Computed values

formula  symmetry  case  method  result  experimental value
Zn2SSe  P-4m2  -  PBE  cell length a 3.955 Å; unit cell dimension c 5.594 Å  -
TaWMo2P4  No. 38  -  r2SCAN  cell length a 3.247 Å; b 6.434 Å; unit cell dimension c 11.32 Å  -
ScGaAl2N4  No. 6  point defect O_N (next to 1 Al, 2 Ga and 1 Sc), under +1.6% of biaxial strain in the (001) plane ({10-10} on the underlying hexagonal axes), 6.25% O  PBE  cell length a 5.283 Å; b 3.296 Å; unit cell dimension c 5.573 Å; mean dopant–neighbour distance over the 4 closest atoms 2.050 Å; change in cell volume per atom 0.149 %  -
Sn2Si3Ge5  No. 160  -  PBE  cell length a 4.136 Å; unit cell dimension c 50.74 Å  -
wurtzite AlAs  P63mc  -  LDA  cell length a 3.976 Å; unit cell dimension c 6.538 Å; density ρ 3.781 g/cm³; average nearest-neighbor distance 2.438 Å; shortest interatomic distance d_min 2.438 Å  AlAs (zincblende, F-43m): density 3.76 g/cm³
ZrSSe  No. 187  -  PBE+D3(BJ)  cell length a 3.599 Å; unit cell dimension c 12.25 Å  -
FeCoNi  -  slab model of the (001) surface, about 12 Å thick (on the ordered crystal's own axes)  PBE  cell length a 2.709 Å; b 4.115 Å; average nearest-neighbor distance 2.442 Å; thickness d from the bottommost to the topmost atom 10.18 Å  -
Al4PAs2Sb  No. 160  point defect Te_Sb, 1 in 4  PBEsol  cell length a 4.067 Å; unit cell dimension c 39.72 Å; mean dopant–neighbour distance over the 4 closest atoms 2.691 Å; change in cell volume per atom -0.272 %  -
Fe2As (diiron arsenide)  No. 129  point defect Pt_Fe (12-fold site), 1 in 16  r2SCAN  cell length a 3.850 Å; unit cell dimension c 5.785 Å; mean dopant–neighbour distance over the 12 closest atoms 2.662 Å; change in cell volume per atom 2.137 %  -
24R-silicon carbide  No. 160  point defect N_C (site 7 of 8), 12.5% N  PBEsol  cell length a 3.079 Å; unit cell dimension c 59.82 Å; mean dopant–neighbour distance over the 4 closest atoms 1.870 Å; change in cell volume per atom -1.153 %  -
W2B  I4/mcm  Ti substituting for W, under -2% of biaxial strain in the (001) plane, 1 in 16  PBE  cell length a 5.470 Å; unit cell dimension c 4.874 Å; mean dopant–neighbour distance over the 15 closest atoms 2.751 Å; change in cell volume per atom -0.294 %  -
Au2Ag3Cu3  No. 99  point defect Pt_Au (next to 4 Ag and 8 Cu), 1 in 8  PBEsol  cell length a 3.933 Å; unit cell dimension c 7.610 Å; mean dopant–neighbour distance over the 12 closest atoms 2.702 Å; change in cell volume per atom -0.557 %  -